With LDA, we obtain for Ir1 Mn6 Pt1 (P-6m2) (biaxially strained by +0.5% in the (0001) plane) a DOS at E_F of 0.727 states/eV per atom.